Computed values

crystal, space group, method, unscreened plasma energy of free electrons [eV], least unscreened plasma energy over polarisations [eV], lowest plasmon [eV], plasmonic quality −ε1/ε2 at 633 nm, sunlight absorbed by an opaque piece [%], daylight through a 10 nm film [%]
tetragonal La₂RhPt₃Ga₄, P4̄m2, r2SCAN, 4.03, 2.78, 13.46, 0.23, 40, 30